DFT results

formula	symmetry	system	functional	surface energy per unit area [J/m²]
WGeSi	I4mm	(110) surface, 7.0 Å film	GGA-PBE	1.91
anatase HfO₂	-	(001) surface, 13.2 Å film	GGA-PBE	1.24